With PET-OMat-S (machine-learned potential), we obtain for Bi₂GaSbTe₆ (P1) (remark: doubtful: it includes the strain energy of another functional's geometry) an energy per atom referenced to the Pm-ordered phase with 30% unlike pairs of -16.42 meV per atom.